Simulation summary

Compound, System, Theory, Remark, E_rel (rutile reference) [meV per formula unit]
brookite TiO2 with 2 Sc for Ti and 1 O vacancy in 16 formula units, "lowest arrangement found, stress-free", DFT (PBEsol), the same calculation in r2SCAN+rVV10 missed its lab check; the rutile cell can't hold a distortion that may lower it; these methods wrongly put other TiO2 phases below rutile; the brookite cell's phonons weren't tested, -42.3
brookite TiO₂:Zr (2 Zr_Ti in 8 f.u.), "one quasi-random realization, no residual stress", r²SCAN+rVV10, this method missed its lab check; these methods wrongly put other TiO2 phases below rutile; the brookite cell's phonons weren't tested, -28.0